Ta3Sb2S6 in P63/mcm
functional: HSE06 hybrid DFT
computed E_gap with SO coupling: 0.00 eV

Sr3Bi2O in #63
functional: HSE06 hybrid DFT
computed E_gap with SO coupling: 0.00 eV

Fe3PdPt6 in #11
functional: r2SCAN meta-GGA
computed E_gap with SO coupling: 0.00 eV

Ca2PtAuN in #123
functional: HSE06 hybrid DFT
computed E_gap with SO coupling: 0.00 eV